Calculated properties

Formula & Case & Functional & Remark & E$_B$(Zn 2p3/2) (adsorbate-free surface E$_{vac}$ = 0, calibrated to one experimental line) [eV] \\
\hline
hydroxylated (0001) slab of wurtzite ZnO (bridging OH: 5.6 nm⁻²) & surface Zn atom (bonded to 4 O; 1.3 Å below the adsorbate-free surface's top heavy atom; one of 3 alike) beside reacted ZnEt2 (split into C2H5Zn (on O) and C2H5 (on Zn)), coverage 0.92 per nm² & PBEsol ΔSCF on r²SCAN+rVV10 geometries & its lab check passed, but had no case like this; the slab has an unscreened polarization field; the slab's own field lowers the top's lines by roughly 0.2 eV against the substrate's; its calibration, in a metal, may not carry over; other products may be lower & 1024.62 \\